Computed values

| Compound | Symmetry | Case | Method | Result |
|---|---|---|---|---|
| Li4SrSi2S2 | P-3m1 | - | HSE06 hybrid DFT | calculated minimum direct band gap 2.13 eV; calculated band gap in the presence of spin-orbit coupling 1.34 eV |
| NdMnTi2O6 | P42/nmc | (101) surface | r2SCAN meta-GGA | surface energy σ 1.37 J m-2 |